Task: estimate the r2SCAN+rVV10 result for the band of the scissor of PH2 bonded to Si (one mode per cell) at the reacting site after the step PH3(g) → PH2* + H* (at the two atoms of one dimer (bare Si and bare Si)) on clean (2 × 1) Si(001) surface (2.4 nm² cell) (remark: not checked against measurements; this method's intensities are noisy on Si and Ge, and weak ones by twofold or more; the product may have lower forms).
Answer: infrared intensity (per cell, field normal to the surface) 0.9 km/mol